{"compound": "gaseous Rh(dmae)", "system": "name: (2-dimethylaminoethoxo)rhodium", "method": "G0W0@ωB97X-D3(BJ)//ωB97X-D3(BJ)", "remark": "not checked against measurements; a ground state's spin is unsure; spin-contaminated", "binding energy of the occupied level numbered 19 from the HOMO, degenerate sets counted once [eV]": 23.6, "binding energy of the occupied level numbered 20 from the HOMO, degenerate sets counted once [eV]": 28.5, "binding energy of the occupied level numbered 21 from the HOMO, degenerate sets counted once [eV]": 29.4}